Compound, Space group, Case, Functional, Work function [eV]
Hf3InO, "Cmcm, orthorhombic", (010)-oriented surface, r2SCAN meta-GGA, 3.74
Sn2Te3, "P4/nmm, tetragonal", (001)-oriented surface, r2SCAN+rVV10, 4.80
Y3As2Te, "P-3m1, trigonal", (10-13)-oriented surface, r2SCAN meta-GGA, 3.37
In2Zr5N3, "R-3m, rhombohedral", (01-15)-oriented surface, r2SCAN meta-GGA, 3.57
Ru2TcGa, "Fm-3m, cubic", (111)-oriented surface, r2SCAN meta-GGA, 4.76
ThGeS, "I4/mmm, tetragonal", (001)-oriented surface, r2SCAN meta-GGA, 4.03
Au2ZnAl2, P-3m1, (11-20) surface, r2SCAN meta-GGA, 4.69
Fe5Al2Si, "I4/mmm, tetragonal", (112)-oriented surface, r2SCAN meta-GGA, 4.27
Sc3SbTe2, "Immm, orthorhombic", (103)-oriented surface, r2SCAN meta-GGA, 3.46
NiInSb, F-43m, "(210) surface, no spin", r2SCAN+rVV10, 4.45
Sc3AgS, "Pnma, orthorhombic", (111)-oriented surface, r2SCAN meta-GGA, 3.09
MgIrIn2, "Cmcm, orthorhombic", (041)-oriented surface, r2SCAN meta-GGA, 3.23